| Formula | Symmetry | System | Method | Remark | Result |
|---|---|---|---|---|---|
| ZnO (space group P63mc) doped with 1.2×10²¹ cm⁻³ Ge (2.78% of the Zn sublattice) | - | neutral dopants arranged periodically, fixed undoped r2SCAN cell, without spin-orbit interaction | LAK on r2SCAN geometries | not checked against measurements | εF − εc for the undoped host with a jellium background at matched electron concentration 1.653 eV |
| dried non-crystalline SiO2 with strained, surface-exposed Si and free OH at an areal density of 1.4 nm⁻² | - | C atom (in CHO2; bonded to H and 2 O) of reacted HCOOH (split into CHO2 (on Si) and H (on O)), coverage = 0.69/nm2 | r2SCAN ΔSCF on r2SCAN+rVV10 geometries | its lab check passed, but had no case like this; one small patch, and a learned potential made the glass; the surface is metastable, as it has a lower form; other products may be lower; less sure, as electrons probably drifted into a level that the hole pulls down | C 1s binding energy (referenced to the vacuum level of the adsorbate-free surface, calibrated to one measured line) 295.53 eV |
| gas-phase ion-pair formation e⁻ + SiMe2(SiMe3) → SiMe2⁻ + SiMe3⁺ + e⁻ | - | - | r2SCAN-D4//ωB97X-D3(BJ) | not checked against measurements | 0 K thermochemical threshold energy 8.15 eV |
| COH adsorbed on the Rh(111) surface precovered with 6.0 × 10^14 O atoms/cm² | - | slab cell with a surface area of 1.01 nm² | rev-vdW-DF2 | - | net atoms-in-molecules (AIM) charge of the adsorbate -0.08 e; work function change upon adsorption, ΔΦ -0.44 eV; largest harmonic frequency of the adsorbed species 3530 cm⁻¹ |
| Si–O bond cleavage in Si(OH)2F-OSiH3 (a cluster model of SiO2) by HF in aqueous solution | - | with 3 extra explicit water molecules and 1 M etchant, via an associative route | LC-ωPBE-D3(BJ)/SMD//B3LYP-D4 | this method missed its lab check; in ωB97M-V/SMD it lies below a neighboring minimum, so is no barrier from that side | ΔG‡(TS2, H transfer) measured from the separated reactants at 25 °C 32.6 kJ/mol |
| AlAs (aluminum arsenide) | F-43m | ISF lying in the (111) plane, 2×10²⁰ e⁻/cm³ in the conduction band | r2SCAN meta-GGA | - | excess volume per unit fault area, ΔV/A 0.025 Å |
| brookite TiO2 with 1 Pb for Ti and 1 O vacancy in 16 formula units | - | lowest arrangement found, stress-free, space group P1 | r2SCAN+rVV10 | not checked against measurements; the brookite cell is partly reconstructed; the brookite cell's phonons weren't tested | mean bond distance around Ti 1.933 Å; effective CN of Ti atoms 5.5; mean bond distance around Pb 2.329 Å; effective CN of Pb atoms 4.2 |
| CHF3 on AlN(0001) where each top Al atom carries either NH2 (three in four) or NH3 (one in four) | - | not dissociated, surface concentration 1.00E14 cm-2 | r2SCAN+rVV10 | the slab has an unscreened polarization field | net QTAIM charge of the adsorbate -0.03 e; adsorption-induced vacuum level shift 0.43 eV |